Simulation summary

crystal & system & functional & remark & SAM formation energy per molecule vs the unfunctionalized surface and gas-phase precursor (negative if exothermic) [eV] & monolayer formation energy per unit area from the uncoated surface and the gas (negative if favourable) [eV/nm²] & substrate work function before coating [eV] \\
\hline
pristine (110) facet of Ta & ordered monolayer of the alcohol C10H5F17O (R-OH → RO* + ½ H2, R = 1H,1H,2H,2H-perfluorodecyl), 3.26 molecules per nm², 1 per cell & rev-vdW-DF2 & not checked against measurements & -2.95 & -9.6 & 5.00 \\